Formula; Symmetry; Functional; Highest polar LO phonon frequency [cm⁻¹]
CaO6Sn2Sr; Pmc2_1; r²SCAN; 735
Bi2TeS2; R-3m; r2SCAN and r2SCAN+rVV10; 246
GaReSi; P4/nmm; r²SCAN; 482
Mg3Mn4O7; Immm; r2SCAN+U and HSE06; 625
Ga2InN3; Cmc2_1; r²SCAN; 704
LuAlO3; Imma; r²SCAN; 810
HgKS3Sb; C2/c; r2SCAN and r2SCAN+rVV10; 378
Br5Pr2; P2_1/m; r2SCAN+rVV10 and PBEsol; 190